[DFT-PBE] TiTaSiGe (Pmmn), (100) surface, 5.4 Å film: density of electronic states g(E) within roughly 0.2 eV on either side of the Fermi level = 0.841 states/eV per atom
[RPBE] TaTiGeSi3 (C2), (1 0 0) facet, d_slab = 8.5 Å: density of electronic states g(E) within roughly 0.2 eV on either side of the Fermi level = 0.531 states/eV per atom
[DFT (LDA)] δ′-Ti2N, (0 0 1) facet, d_slab = 4.4 Å: density of electronic states g(E) within roughly 0.2 eV on either side of the Fermi level = 0.560 states/eV per atom
[RPBE+D3] GaSb (I-4m2), (1 0 0) facet, d_slab = 8.3 Å: density of electronic states g(E) within roughly 0.2 eV on either side of the Fermi level = 0.377 states/eV per atom
[DFT (LDA)] NbTa2P3, slab model of the (10-10) surface, thickness ≈ 10 Å, indexed as {11-20} in the underlying hexagonal cell, Mo substituted for the outermost Ta: density of electronic states g(E) within roughly 0.2 eV on either side of the Fermi level = 0.588 states/eV per atom
[revPBE] AlMn2Sb (P21), (0 0 1) facet, d_slab = 4.9 Å: density of electronic states g(E) within roughly 0.2 eV on either side of the Fermi level = 0.631 states/eV per atom, spin polarisation in the vicinity of the Fermi level = -46.40 %, maximum local spin moment = 3.526 Bohr magnetons
[DFT (LDA)] MnPSe3 (C2/m), 2D sheet, N = 2 layers: density of electronic states g(E) within roughly 0.2 eV on either side of the Fermi level = 0.365 states/eV per atom, spin polarisation in the vicinity of the Fermi level = 43.34 %, maximum local spin moment = 4.440 Bohr magnetons
[DFT-PBEsol] rocksalt ScP, (1 1 0) facet, d_slab = 5.6 Å: density of electronic states g(E) within roughly 0.2 eV on either side of the Fermi level = 0.441 states/eV per atom
[DFT-PBE] ZnRuB4 (Pmm2): density of electronic states g(E) within roughly 0.2 eV on either side of the Fermi level = 0.386 states/eV per atom
[rev-vdW-DF2] PbGeCTe (R3m), 2D sheet, N = 3 layers: density of electronic states g(E) within roughly 0.2 eV on either side of the Fermi level = 0.242 states/eV per atom
[DFT-r2SCAN] In5NAs4 (R3m): density of electronic states g(E) within roughly 0.2 eV on either side of the Fermi level = 0.080 states/eV per atom
[DFT-PBEsol] Al9Rh2, slab model of the (001) surface, thickness ≈ 9 Å, Ru substituted for the outermost Al: density of electronic states g(E) within roughly 0.2 eV on either side of the Fermi level = 0.684 states/eV per atom
[DFT-PBE] TiZrSi2, slab model of the (100) surface, with a thickness of about 10 Å, orientation given in the ordered crystal's own axes: density of electronic states g(E) within roughly 0.2 eV on either side of the Fermi level = 0.575 states/eV per atom
[DFT-r2SCAN] Pb3C2Ge (P3m1), (11-20) facet, d_slab = 3.9 Å: density of electronic states g(E) within roughly 0.2 eV on either side of the Fermi level = 0.245 states/eV per atom
[DFT-PBE] C54 TiSi2 (Fddd), (010) surface, 10.3 Å film: density of electronic states g(E) within roughly 0.2 eV on either side of the Fermi level = 0.576 states/eV per atom
[DFT-PBE] SnGe (P63/mmc), (11-20) facet, d_slab = 9.7 Å: density of electronic states g(E) within roughly 0.2 eV on either side of the Fermi level = 0.518 states/eV per atom
[LDA (VWN)] Au2La (P6/mmm), (10-11) facet, d_slab = 5.4 Å: density of electronic states g(E) within roughly 0.2 eV on either side of the Fermi level = 0.684 states/eV per atom
[DFT-PBEsol] NiSi, slab model of the (001) surface, thickness ≈ 8 Å, Ge substituted for the outermost Si (remark: doubtful): density of electronic states g(E) within roughly 0.2 eV on either side of the Fermi level = 0.402 states/eV per atom
[DFT-PBEsol] Hf2ZrMoC4 (C2/m), (010) surface, 4.9 Å film: density of electronic states g(E) within roughly 0.2 eV on either side of the Fermi level = 0.463 states/eV per atom
[RPBE+D3] GeSe2 (P-3m1), 2D sheet, N = 2 layers: density of electronic states g(E) within roughly 0.2 eV on either side of the Fermi level = 0.210 states/eV per atom
[DFT-PBEsol] L11 CuNi (R-3m) (remark: doubtful): density of electronic states g(E) within roughly 0.2 eV on either side of the Fermi level = 0.842 states/eV per atom, spin polarisation in the vicinity of the Fermi level = -28.67 %
[DFT-r2SCAN] AlRu2Ta (P4/mmm), (1 1 0) facet, d_slab = 4.4 Å: density of electronic states g(E) within roughly 0.2 eV on either side of the Fermi level = 0.859 states/eV per atom
[DFT-r2SCAN] WC (Cmcm): density of electronic states g(E) within roughly 0.2 eV on either side of the Fermi level = 0.404 states/eV per atom, mean magnitude of the group velocity on the Fermi surface = 7.440 10⁵ m/s
[optB86b-vdW] NiPdSi2 (Pmn21): density of electronic states g(E) within roughly 0.2 eV on either side of the Fermi level = 0.290 states/eV per atom